First-principles data

Compound & Symmetry & System & Theory & Remark & Result & lab value \\
\hline
Ti2InN & P63/mmc & Ga substituting for In, 1 in 8 & HSE06 & - & density of states within about 0.4 eV of the Fermi energy 0.347 states/eV per atom & - \\
ZnLaMg & P-62m & - & r2SCAN & - & cell length a 7.461 Å; c lattice constant 4.715 Å; mass density 5.010 g/cm³; mean nearest-neighbour distance 2.991 Å; minimum nearest-neighbour distance 2.915 Å & - \\
Ga3PtRu2(100) surface & Cmmm & thickness t = 8.4 Å & r2SCAN & - & mean nearest-neighbour distance 2.576 Å; height difference between the highest and lowest nuclei in the film 6.604 Å; minimum nearest-neighbour distance 2.539 Å & - \\
MgCd4S3Se2 & P1 & neutral Se vacancy (next to 2 Cd and 2 Mg), 30-atom cell & r2SCAN0 & - & computed widest band gap in the vicinity of the Fermi level 2.797 eV; computed ε(lowest unoccupied) − ε(highest occupied) 2.797 eV & - \\
NaCl-type GaTe & - & boron substitutional on tellurium (BTe), B doping level: 6.25% & HSE06 & - & density of states within about 0.4 eV of the Fermi energy 0.312 states/eV per atom & - \\
SnCdAg2Te4 & Fmm2 & - & TPSSh & - & computed energy gap 0.48 eV & - \\
GaNi2Fe4Mn & Amm2 & - & PET-OMat-S (machine-learned potential) & - & aggregate shear-wave velocity V_S 2.700 km s⁻¹; elastic Debye temperature θ_D 399.0 K & - \\
cubic Laves phase Rh2Pu & - & neutral plutonium vacancy (VPu), 24-site supercell & MS-PBEl & - & density of states within about 0.4 eV of the Fermi energy 2.096 states/eV per atom; spin polarization ratio near the Fermi energy 78.92 %; net spin magnetic moment per cell 31.21 μB; maximum local spin moment 4.997 μB & - \\
Co7RuSi8 & R3 & neutral silicon vacancy (VSi) (site 4 of 4), 32-site supercell & OFR2 & - & density of states within about 0.4 eV of the Fermi energy 0.478 states/eV per atom; spin polarization ratio near the Fermi energy -36.50 %; net spin magnetic moment per cell 6.246 μB; maximum local spin moment 0.692 μB & - \\
CaLa2Bi9 & P4/mmm & - & HSE06 & - & density of states within about 0.4 eV of the Fermi energy 0.477 states/eV per atom & - \\
BeMgSi2As2P2 & C2 & - & PET-OMAD-S (machine-learned potential) & - & E_f -0.27 eV atom⁻¹ & - \\
Rh2Pt3 & I4/mmm & - & PBEsol & - & density of states within about 0.2 eV of the Fermi energy 1.753 states/eV per atom & - \\
Ge2SbAsF10 & P1 & - & r2SCAN+rVV10 & doubtful: the cell and its end members may not have kept one structure & alloy formation enthalpy from the P1 parent compounds GeSbF5 and GeAsF5 4.677 meV/atom & - \\
cementite-type Cr3C(001) surface & - & thickness t = 11.2 Å & HSE06 & - & density of states within about 0.2 eV of the Fermi energy 0.389 states/eV per atom & - \\
RhTa(100) surface & Pmma & thickness t = 13.6 Å & HSE06 & - & computed energy gap 0.00 eV & bulk RhTa (phase not stated): band gap = 0 eV (a metal, no gap) \\
Ti3Al & P63/mmc & Ag substituting for Al, 1 in 6 & WC & - & computed ε(lowest unoccupied) − ε(highest occupied) 0.000 eV & - \\
TaNbSn & I4mm & (100) surface, 12.3 Å film & HSEsol & - & density of states within about 0.2 eV of the Fermi energy 0.407 states/eV per atom & - \\
Pb4CaS5 & I4/m & neutral lead interstitial (Pb(i)), 30 atoms per supercell, pure elements as reference & N12 & doubtful: it includes the strain energy of another functional's geometry & defect formation enthalpy ΔH_f 2.76 eV & - \\
CaRhNiSi2 & I-4m2 & (100) surface, 5.9 Å film & HSE06 & doubtful: it includes the strain energy of another functional's geometry & surface formation energy 1.48 J m-2 & - \\
GaNa3I4(100) surface & I4/mmm & thickness t = 9.6 Å & WC & - & electron affinity χ 2.37 eV & - \\
MnNaCl3(10-11) surface & R-3 & thickness t = 5.4 Å & r2SCAN & doubtful: the result may have an error that comes from the set-up or the analysis & maximum local spin moment 4.460 μB & - \\
HfTa2MoC4 & I-4m2 & - & HSE06 & - & C33 711.4 GPa; C44 183.4 GPa; ν (Hill average) 0.223 & - \\
PbSnPt6 & P4/mmm & - & r2SCAN & - & mass density 18.50 g/cm³; mean nearest-neighbour distance 2.842 Å; average nearest-neighbor distance around Sn (CN = 12) 2.853 Å; average nearest-neighbor distance around Pb (CN = 12) 2.895 Å & - \\
Ir2NbTiCa & I-4m2 & neutral calcium vacancy (VCa), 25 atoms per supercell, pure elements as reference & HSE06 & doubtful: it includes the strain energy of another functional's geometry & defect formation enthalpy ΔH_f 3.78 eV & - \\